Calculated properties

Within rev-vdW-DF2, the band of the rock of CH3 bonded to C (mixed with the C-C stretch of CH3 bonded to C; the 2nd highest in wavenumber of 3 such; 5 modes per cell) at the reacting site after the step O-H* + Mo(NtBu)2(NMe2)2 → O-Mo(NtBu)2(NMe2)* + HNMe2 on hydroxylated α-cristobalite SiO2(101) (single silanols, 4.9 OH/nm²) (supercell cross-section 1.6 nm²) (remark: not checked against measurements; the product may have lower forms) is found to have an IR band intensity per simulation cell (electric field along the surface normal) of 1.5 km/mol.